a-Al2O3 (7.2 F/nm²), surface Al atom (bonded to 4 O and F, and to O of the adsorbate; 1.8 Å below the adsorbate-free surface's top heavy atom) beside intact adsorbed H2O2, coverage 0.90 per nm² by r²SCAN ΔSCF on r²SCAN+rVV10 geometries (remark: its lab check passed, but had no case like this; one small patch, and a learned potential made the glass; the surface is metastable, as it has a lower form; a bond of the surface opens) -> XPS chemical shift of Al 2p3/2 from the substrate component 0.70 eV, initial-state component of the Al 2p3/2 binding energy shift with respect to the substrate line 0.49 eV, core-hole screening contribution to the Al 2p3/2 BE shift relative to the substrate signal 0.21 eV